S-decorated O vacancy near the interface of amorphous Al₂O₃ on amorphous InGaZnO₄, 0.7 Å deep in a-InGaZnO₄, measured from interface 2 by HSE06 hybrid DFT (remark: one site in one model; one charge is only metastable; the passivant doesn't stay bonded at the defect; includes a wider rearrangement of the stack; an unsure charge correction; its depth differs with its charge; this method missed its lab check) -> +4/+3 CTL referenced to the VBM of amorphous InGaZnO₄ 4.19 eV
substitutional nitrogen (N_O) near the interface in an amorphous SiO₂-on-InGaZnO₄ stack, both layers amorphous, 1.3 Å deep in a-InGaZnO₄, measured from interface 1 by r2SCAN meta-GGA (remark: one site in one model; one charge is only metastable; the glass itself may hold the carrier; includes a wider rearrangement of the stack; an unsure charge correction; the same calculation in HSE06 missed its lab check) -> +5/+4 CTL referenced to the VBM of amorphous InGaZnO₄ 1.96 eV
interstitial O near the a-HfO₂/a-InGaZnO₄ interface, distance 3.8 Å into a-HfO₂ from interface 1, bonding: 3 Hf (q = +2), 1 Ga + 2 Hf + 1 In (q = -2) by TASK (remark: one site in one model; the defect moves or rebonds away from this site; its depth differs with its charge; the same calculation in HSE06 missed its lab check) -> 0/-2 CTL referenced to the VBM of amorphous InGaZnO₄ 1.14 eV